## ZB indium phosphide, neutral F interstitial defect, 32-site supercell, μ_P at the P-rich limit
SevenNet-l3i5+D3(BJ) (machine-learned potential) results
E_form: -2.62 eV

## Nb₂ZrHfO₈ (Pm), neutral vacant O site (next to 2 Nb and 1 Zr), supercell size: 24 atoms, reference: pure elements
LDA results
remark: doubtful: it includes the strain energy of another functional's geometry
E_form: 5.76 eV

## NbTiSi₄ (Amm2), neutral vacant Ti site, supercell size: 30 atoms, reference: pure elements
PBEsol results
E_form: 2.14 eV

## CuBi (P6₃/mmc), neutral Cu-on-Bi antisite defect, 32-site supercell, μ_Bi at the Bi-rich limit
PBEsol results
remark: doubtful: it includes the strain energy of another functional's geometry
E_form: 0.83 eV

## Au₂Ba (P6/mmm), neutral vacant Au site, 36-site supercell, μ_Ba at the Ba-rich limit
PET-MAD-S 1.6 (machine-learned potential) results
E_form: -0.30 eV

## Al₄InCuS₈ (R3m), neutral vacant S site (next to 4 Al), supercell size: 28 atoms, reference: pure elements
PET-OMat-S (machine-learned potential) results
E_form: 3.75 eV

## CsCl-type HgLa, neutral vacant Hg site, 32-site supercell, μ_Hg at the Hg-rich limit
r²SCAN+rVV10 results
remark: doubtful: it includes the strain energy of another functional's geometry
E_form: 1.70 eV

## AlInPSb (Pmm2), neutral P-on-Al antisite defect, supercell size: 32 atoms, reference: pure elements
WC results
remark: doubtful: it includes the strain energy of another functional's geometry
E_form: 1.90 eV

## TiCsF₃ (Pm3̄m), neutral vacant Cs site, supercell size: 40 atoms, reference: pure elements
vdW-DF-cx results
remark: doubtful: it includes the strain energy of another functional's geometry
E_form: 1.28 eV

## SnZn₂SiO₆ (R3), neutral Si self-interstitial, supercell size: 40 atoms, reference: pure elements
PBE+D3(BJ) results
remark: doubtful: it includes the strain energy of another functional's geometry
E_form: 2.90 eV

## TiHfSrBaO₆ (F4̄3m), neutral Sr-on-Ba antisite defect, supercell size: 40 atoms, reference: pure elements
r2SCAN results
remark: doubtful: it includes the strain energy of another functional's geometry
E_form: 0.02 eV

## 2H-WSe2 (P63/mmc), neutral Li interstitial, 24-atom cell, Se-rich
PET-OMat-S (machine-learned potential) results
remark: doubtful: it includes the strain energy of another functional's geometry
E_form: -0.31 eV